Calculated properties

Experimentally, CaLa2B10O19 (C2) has a band gap of 8.3 eV. When CaLa2B10O19 [C2] is calculated with HSE06, the calculated least direct gap is 7.62 eV.